Simulation summary

| Formula | Space group | System | Method | Remark | Result |
|---|---|---|---|---|---|
| Au | Fm-3m | in shear on (001) along [100], other stresses relaxed | DFT-r2SCAN | so low a stress is rough, and there may be a later peak | τ_true at shear strain γ = 1.4% 0.34 GPa; τ_true at shear strain γ = 3.5% 0.77 GPa; τ_true at shear strain γ = 4.4% 0.87 GPa; τ_true at shear strain γ = 5.2% 0.93 GPa; τ_true at shear strain γ = 5.9% 0.95 GPa; τ_true at shear strain γ = 6.5% 0.94 GPa |
| zinc oxide | P6₃mc | wurtzite phase, under pure shear stress on the (112̄0) plane in the [0001] direction | DFT-PBEsol | past the first instability in r2SCAN | τ_true at shear strain γ = 28% 9.48 GPa; τ_true at shear strain γ = 30.3% 9.83 GPa; τ_true at shear strain γ = 31.5% 9.73 GPa; τ_true at shear strain γ = 32.4% 9.54 GPa; τ_true at shear strain γ = 33.2% 8.96 GPa; τ_true at shear strain γ = 35% 2.57 GPa |
| silicon | Fd3̄m | ordered alloy with Te substituting for 1 of 16 Si atoms, cell formula Si₁₅Te, SG F4̄3m, charge 0, shear plane (111), shear direction [112̄], other σij = 0 | RPBE | - | τ_true at shear strain γ = 21% 4.01 GPa; τ_true at shear strain γ = 24.5% 4.60 GPa; τ_true at shear strain γ = 28% 5.22 GPa; τ_true at shear strain γ = 31.5% 5.74 GPa; τ_true at shear strain γ = 35% 6.01 GPa; τ_true at shear strain γ = 38.5% 6.10 GPa |
| AlN | P63mc | ordered alloy with Y on 1 of 8 Al sites, wurtzite structure, neutral Al7YN8 cell of symmetry P3m1, in shear on (10-10) along [-12-10], other stresses relaxed | DFT-PBEsol | - | τ_true at shear strain γ = 1.4% 1.18 GPa; τ_true at shear strain γ = 3.5% 2.90 GPa; τ_true at shear strain γ = 7% 5.48 GPa; τ_true at shear strain γ = 10.5% 7.58 GPa; τ_true at shear strain γ = 14% 9.16 GPa; τ_true at shear strain γ = 17.5% 10.3 GPa |